Calculated properties

Crystal	Space group	Case	Functional	E_surf [J/m^2]
orthorhombic CN2NbTa2	Amm2	(0 1 0) surface, film 18.5 angstroms in thickness	MACE-MPA-0 (machine-learned potential)	2.51
tetragonal Cs2I3Rb	I4/mmm	(1 1 0) surface, film 15.1 angstroms in thickness	PBEsol	0.07